Calculations on a Ga atom (bonded to 4 O; 3.22 Å from the defect) at interstitial H (charge -1; as H on metal; nearest metals Zn at 1.8 Å, In at 2.0 Å, Ga at 2.8 Å, Ga at 3.1 Å and In at 3.2 Å) in InGaZnO4 with an amorphous structure with DFT (r2SCAN) (remark: such values missed their lab check; a learned potential made the glass; usually not the lowest form at this charge) yield a C_Q (e²qQ/h) of ⁷¹Ga of 18.7 MHz and a quadrupole asymmetry parameter η of 0.37.
Calculations on a Ga atom (bonded to 4 O; 2.92 Å from the defect) at an O vacancy (charge +2; the missing O was bonded to 1 In and 2 Ga; nearest metals Ga at 2.4 Å, In at 2.5 Å, Ga at 2.9 Å, Ga at 2.9 Å and Ga at 3.3 Å) in amorphous In-Ga-Zn oxide (In:Ga:Zn = 1:4:1) with DFT (r2SCAN) (remark: such values missed their lab check; a learned potential made the glass) yield a C_Q (e²qQ/h) of ⁷¹Ga of 54.6 MHz and a quadrupole asymmetry parameter η of 0.20.
Calculations on a Ga atom (bonded to 6 O at 1.88 to 2.32 Å) in amorphous In-Ga-O with In:Ga = 1:2 (defect-free, quenched sample 2) with DFT (r2SCAN) (remark: such values missed their lab check; a learned potential made the glass) yield a C_Q (e²qQ/h) of ⁷¹Ga of 26.2 MHz and a quadrupole asymmetry parameter η of 0.77.
With DFT (r2SCAN), we obtain for a Ga atom (bonded to 4 O; 3.67 Å from the defect) at interstitial H (charge -1; as a hydroxyl; nearest metals Zn at 2.5 Å, Zn at 2.5 Å, Zn at 2.6 Å, Ga at 2.7 Å and In at 2.8 Å) in amorphous In-Ga-Zn-O (In:Ga:Zn = 1:1:2) (remark: such values missed their lab check; a learned potential made the glass; metals trap two of the electrons, and in HSE06 such forms are almost never as stable as charge +1; includes a lasting rearrangement of the glass) a C_Q (e²qQ/h) of ⁷¹Ga of -16.1 MHz and a quadrupole asymmetry parameter η of 0.16.
Calculations on a Ga atom (bonded to 5 O at 1.87 to 2.13 Å) in Ga2O3 with an amorphous structure (defect-free, quenched sample 4) with HSE06 on r2SCAN geometries (remark: such values missed their lab check; a learned potential made the glass) yield a C_Q (e²qQ/h) of ⁷¹Ga of -27.1 MHz.
With DFT (r2SCAN), we obtain for a Ga atom (bonded to 4 O at 1.79 to 1.89 Å) in amorphous In-Ga-Zn-O (In:Ga:Zn = 5:1:6) (defect-free, quenched sample 3) (remark: such values missed their lab check; a learned potential made the glass) a C_Q (e²qQ/h) of ⁷¹Ga of 31.2 MHz and a quadrupole asymmetry parameter η of 0.14.
With LAK on r2SCAN geometries, we obtain for a Ga atom (neighbours O at 1.83, 1.87 and 1.88 Å; H at 1.54 Å; nearest metal In at 3.22 Å; 1.54 Å from the defect) at interstitial H (charge -1; as H on metal; nearest metals Ga at 1.5 Å, Ga at 2.6 Å, Ga at 2.9 Å, In at 2.9 Å and In at 3.3 Å) in amorphous In-Ga-O with In:Ga = 2:1 (remark: such values missed their lab check; a learned potential made the glass; usually not the lowest form at this charge; includes a lasting rearrangement of the glass; the sign means little, as η is near 1) a C_Q (e²qQ/h) of ⁷¹Ga of -22.5 MHz and a quadrupole asymmetry parameter η of 0.89.
With LAK on r2SCAN geometries, we obtain for a Ga atom (bonded to 4 O; 3.18 Å from the defect) at interstitial H (charge -1; as H on metal; nearest metals Ga at 1.5 Å, Ga at 2.5 Å, In at 2.5 Å, Ga at 3.0 Å and Ga at 3.2 Å) in amorphous In-Ga-O with In:Ga = 1:5 (remark: such values missed their lab check; a learned potential made the glass; usually not the lowest form at this charge; includes a lasting rearrangement of the glass; the sign means little, as η is near 1) a C_Q (e²qQ/h) of ⁷¹Ga of 13.1 MHz.
Calculations on a Ga atom (neighbours O at 1.82, 1.86 and 1.93 Å; H at 1.55 Å; nearest metal Ga at 3.20 Å; 1.55 Å from the defect) at an O vacancy holding one H (charge -1; as H on metal; the missing O was bonded to 2 Ga and 1 Zn; nearest metals Zn at 1.2 Å, Ga at 1.8 Å, Ga at 2.2 Å, Zn at 3.1 Å and Zn at 3.6 Å) in amorphous In-Ga-Zn-O (In:Ga:Zn = 1:3:2) with HSE06 on r2SCAN geometries (remark: such values missed their lab check; a learned potential made the glass; metals trap two of the electrons, and in HSE06 such forms are almost never as stable as charge +1; includes a lasting rearrangement of the glass; the sign means little, as η is near 1) yield a C_Q (e²qQ/h) of ⁷¹Ga of -29.5 MHz and a quadrupole asymmetry parameter η of 0.90.
With LAK on r2SCAN geometries, we obtain for a Ga atom (bonded to 4 O; 3.17 Å from the defect) at interstitial H (charge -1; as H on metal; nearest metals In at 1.8 Å, Ga at 2.3 Å, Ga at 2.9 Å, In at 3.0 Å and Ga at 3.2 Å) in amorphous In-Ga-O with In:Ga = 1:1 (remark: such values missed their lab check; a learned potential made the glass; usually not the lowest form at this charge) a C_Q (e²qQ/h) of ⁷¹Ga of -8.6 MHz.
Calculations on a Ga atom (bonded to 5 O at 1.85 to 2.04 Å) (the higher in coupling of 2 such) in amorphous In-Ga-Zn oxide (In:Ga:Zn = 2:2:1) (defect-free, quenched sample 6) with HSE06 on r2SCAN geometries (remark: such values missed their lab check; a learned potential made the glass; the sign means little, as η is near 1) yield a C_Q (e²qQ/h) of ⁷¹Ga of -17.4 MHz.
With LAK on r2SCAN geometries, we obtain for a Ga atom (bonded to 4 O; 3.97 Å from the defect) (the higher in coupling of 2 such) at an O vacancy holding one H (charge -1; as H on metal; the missing O was bonded to 4 Zn; nearest metals Zn at 1.5 Å, Zn at 1.7 Å, In at 2.1 Å, Zn at 2.7 Å and Zn at 3.3 Å) in amorphous In-Ga-Zn-O (In:Ga:Zn = 1:1:4) (remark: such values missed their lab check; a learned potential made the glass; it may ionize in a larger cell; metals trap two of the electrons, and in HSE06 such forms are almost never as stable as charge +1) a C_Q (e²qQ/h) of ⁷¹Ga of 15.2 MHz.
Calculations on a Ga atom (bonded to 4 O; 3.78 Å from the defect) at interstitial H (charge -1; as H on metal; nearest metals In at 1.8 Å, Zn at 1.9 Å, Ga at 2.7 Å, In at 2.9 Å and In at 3.3 Å) in amorphous In-Ga-Zn-O (In:Ga:Zn = 3:1:1) with LAK on r2SCAN geometries (remark: such values missed their lab check; a learned potential made the glass; usually not the lowest form at this charge) yield a C_Q (e²qQ/h) of ⁷¹Ga of -13.3 MHz.
With LAK on r2SCAN geometries, we obtain for a Ga atom (bonded to 5 O at 1.85 to 2.19 Å) in amorphous In-Ga-Zn oxide (In:Ga:Zn = 2:3:1) (defect-free, quenched sample 2) (remark: such values missed their lab check; a learned potential made the glass) a C_Q (e²qQ/h) of ⁷¹Ga of 8.0 MHz.
With DFT (r2SCAN), we obtain for a Ga atom (bonded to 4 O; 2.98 Å from the defect) at interstitial H (charge -1; as H on metal; nearest metals Ga at 1.6 Å, Zn at 2.4 Å, Ga at 3.0 Å, Ga at 3.2 Å and Zn at 3.3 Å) in amorphous Ga-Zn-O with Ga:Zn = 1:1 (remark: such values missed their lab check; a learned potential made the glass; usually not the lowest form at this charge) a C_Q (e²qQ/h) of ⁷¹Ga of 20.7 MHz and a quadrupole asymmetry parameter η of 0.32.
With LAK on r2SCAN geometries, we obtain for a Ga atom (bonded to 4 O; 2.58 Å from the defect) at an O vacancy (charge +2; the missing O was bonded to 1 In and 2 Ga; nearest metals Ga at 2.6 Å, In at 2.7 Å, Ga at 2.8 Å, Zn at 3.3 Å and Ga at 3.3 Å) in amorphous In-Ga-Zn-O (In:Ga:Zn = 2:1:2) (remark: such values missed their lab check; a learned potential made the glass) a C_Q (e²qQ/h) of ⁷¹Ga of 38.6 MHz.
With DFT (r2SCAN), we obtain for a Ga atom (bonded to 5 O at 1.84 to 2.07 Å) in amorphous In-Ga-O with In:Ga = 3:1 (defect-free, quenched sample 2) (remark: such values missed their lab check; a learned potential made the glass) a C_Q (e²qQ/h) of ⁷¹Ga of -15.4 MHz and a quadrupole asymmetry parameter η of 0.63.
Calculations on a Ga atom (bonded to 4 O and 1 H; to 5 O without the defect; 1.91 Å from the defect) at an O vacancy holding one H (charge -1; as H on metal; the missing O was bonded to 2 In, 1 Ga and 1 Zn; nearest metals Zn at 1.9 Å, Ga at 2.0 Å, In at 2.1 Å, In at 2.4 Å and Ga at 3.4 Å) in amorphous In-Ga-Zn-O (In:Ga:Zn = 3:1:2) with LAK on r2SCAN geometries (remark: such values missed their lab check; a learned potential made the glass; it may ionize in a larger cell; metals trap two of the electrons, and in HSE06 such forms are almost never as stable as charge +1) yield a C_Q (e²qQ/h) of ⁷¹Ga of 9.8 MHz.
Calculations on a Ga atom (bonded to 4 O; to 5 O without the defect; 3.34 Å from the defect) at interstitial H (charge +1; as a hydroxyl; nearest metals In at 2.7 Å, Ga at 2.9 Å, In at 2.9 Å, Ga at 3.2 Å and Ga at 3.3 Å) in amorphous In-Ga-Zn-O (In:Ga:Zn = 1:2:1) with DFT (r2SCAN) (remark: such values missed their lab check; a learned potential made the glass; includes a lasting rearrangement of the glass; the sign means little, as η is near 1) yield a C_Q (e²qQ/h) of ⁷¹Ga of 17.5 MHz and a quadrupole asymmetry parameter η of 0.91.